According to r2SCAN, an ordered alloy formed by replacing 1 out of every 8 Ga atoms with Zn in gallium arsenide (space group F-43m) (neutral Ga7ZnAs8 cell of symmetry F-43m, in shear on (111) along [11-2], other stresses relaxed) has a change in volume when sheared to 21% strain of -0.9 %, a change in volume when sheared to 24.5% strain of -1.4 %, a change in volume when sheared to 28% strain of -1.8 %, a change in volume when sheared to 31.5% strain of -2.3 %, a change in volume when sheared to 35% strain of -2.8 % and a change in volume when sheared to 38.5% strain of -3.5 %.

At the r2SCAN level, Si3N4 (space group P63/m) (β-Si3N4-type structure, in biaxial tension in (10-10), equal strains in the plane, free along its normal) shows a volumetric strain under a biaxial strain of 0.8% of 1.0 %, a volumetric strain under a biaxial strain of 2% of 2.6 %, a volumetric strain under a biaxial strain of 4% of 5.1 %, a volumetric strain under a biaxial strain of 6% of 7.6 %, a volumetric strain under a biaxial strain of 8% of 10.1 % and a volumetric strain under a biaxial strain of 10% of 12.5 %.

According to r2SCAN, indium phosphide (space group F-43m) (under a constant hydrostatic pressure of 8 GPa, in tension along [100], other stresses relaxed, stress and strain counted from the hydrostatic state) has a volume change at 15% tensile strain of 3.2 % and a volume change at 17.5% tensile strain of 4.0 %.

At the r2SCAN level, Mo (space group Im-3m) (in uniaxial strain normal to (111), lateral lattice held) shows a volume change at 1.2% tensile strain of 1.2 %, a volume change at 3% tensile strain of 3.0 %, a volume change at 6% tensile strain of 6.0 %, a volume change at 9% tensile strain of 9.0 % and a volume change at 12% tensile strain of 12.0 %.

According to r2SCAN, an ordered alloy formed by replacing 1 out of every 8 Al atoms with Sc in aluminum nitride (space group P6_3mc) (wurtzite structure, neutral Al7ScN8 cell of symmetry P3m1, in tension along [0001], other stresses relaxed) has a volume change at 1% tensile strain of 0.5 %, a volume change at 2.5% tensile strain of 1.4 %, a volume change at 5% tensile strain of 2.9 %, a volume change at 7.5% tensile strain of 4.6 %, a volume change at 10% tensile strain of 6.4 % and a volume change at 12.5% tensile strain of 8.4 %.

According to r2SCAN, molybdenum disilicide (space group I4/mmm) (C11b structure, under a constant hydrostatic pressure of 4 GPa, in shear on (110) along [1-11], other stresses relaxed, stress and strain counted from the hydrostatic state) has a change in volume when sheared to 21% strain of 2.4 %, a change in volume when sheared to 24.5% strain of 3.1 %, a change in volume when sheared to 28% strain of 3.9 % and a change in volume when sheared to 31.5% strain of 4.7 %.

At the r2SCAN level, WSi2 (space group I4/mmm) (C11b structure, in tension along [110], other stresses relaxed) shows a volume change at 1% tensile strain of 0.8 %, a volume change at 2.5% tensile strain of 1.9 %, a volume change at 5% tensile strain of 3.8 %, a volume change at 7.5% tensile strain of 5.8 % and a volume change at 10% tensile strain of 7.8 %.

At the r2SCAN level, gallium nitride (space group P6_3mc) (wurtzite structure, in tension along [2-1-10], other stresses relaxed) shows a volume change at 15% tensile strain of 6.1 %, a volume change at 17.5% tensile strain of 6.8 %, a volume change at 20% tensile strain of 7.4 %, a volume change at 22.5% tensile strain of 7.7 %, a volume change at 25% tensile strain of 7.6 % and a volume change at 26.4% tensile strain of 7.0 %.

At the r2SCAN level, ruthenium aluminide (space group Pm-3m) (in shear on (110) along [001], other stresses relaxed) (remark: run without spin, though a magnetic state lies lower at the highest stress; past the first instability in r2SCAN) shows a change in volume when sheared to 21% strain of 2.6 %, a change in volume when sheared to 24.5% strain of 3.4 % and a change in volume when sheared to 28% strain of 4.2 %.

According to r2SCAN, silicon carbide (space group P6_3mc) (4H polytype, in compression along [2-1-10], other stresses relaxed) has a (V − V0)/V0 at 12% strain in compression of -9.5 %, a (V − V0)/V0 at 14% strain in compression of -11.2 % and a (V − V0)/V0 at 16% strain in compression of -12.9 %.

At the r2SCAN level, TaN (space group P-6m2) (WC-type structure, in compression along [2-1-10], other stresses relaxed) shows a (V − V0)/V0 at 0.8% strain in compression of -0.5 %, a (V − V0)/V0 at 2% strain in compression of -1.2 %, a (V − V0)/V0 at 4% strain in compression of -2.4 %, a (V − V0)/V0 at 6% strain in compression of -3.8 %, a (V − V0)/V0 at 8% strain in compression of -5.0 % and a (V − V0)/V0 at 10% strain in compression of -6.3 %.

According to r2SCAN, alumina (space group R-3c) (corundum-type structure, in biaxial tension in (0001), equal strains in the plane, free along its normal) has a volumetric strain under a biaxial strain of 12% of 19.4 % and a volumetric strain under a biaxial strain of 14% of 23.0 %.

According to r2SCAN, titanium nitride (space group Fm-3m) (under a constant hydrostatic pressure of 8 GPa, in tension along [111], other stresses relaxed, stress and strain counted from the hydrostatic state) (remark: past the first instability in r2SCAN) has a volume change at 35% tensile strain of 23.0 %, a volume change at 37.5% tensile strain of 24.9 %, a volume change at 40% tensile strain of 26.7 %, a volume change at 42.5% tensile strain of 28.3 %, a volume change at 45% tensile strain of 29.8 % and a volume change at 47.5% tensile strain of 30.3 %.

At the r2SCAN level, hafnium oxide (space group P2_1/c) (baddeleyite structure, axes a < b < c, β = 100°, in tension along [100], other stresses relaxed) shows a volume change at 11.2% tensile strain of 5.1 % and a volume change at 11.6% tensile strain of 5.2 %.

At the r2SCAN level, an ordered alloy formed by replacing 1 out of every 32 Si atoms with Sn in silicon (space group Fd-3m) (neutral Si31Sn cell of symmetry I-43m, in shear on (111) along [11-2], other stresses relaxed) shows a change in volume when sheared to 21% strain of -1.6 %, a change in volume when sheared to 24.5% strain of -2.2 %, a change in volume when sheared to 28% strain of -2.9 %, a change in volume when sheared to 31.5% strain of -3.7 %, a change in volume when sheared to 35% strain of -4.7 % and a change in volume when sheared to 38.5% strain of -5.7 %.

At the r2SCAN level, copper (space group Fm-3m) (in shear on (001) along [100], other stresses relaxed) shows a change in volume when sheared to 12.2% strain of 1.0 %.